DFT results

formula; system; functional; distance from central Co to ligand H [Å]; shortest center-to-ligand Co-C distance [Å]; longest Co–C distance from the central atom to a ligand [Å]; H-Co-chd angle [degrees]
gaseous CoH(chd); name: (1,3-cyclohexadiene)hydridocobalt; ωB97X-D3(BJ); 1.573; 2.113; 2.157; 153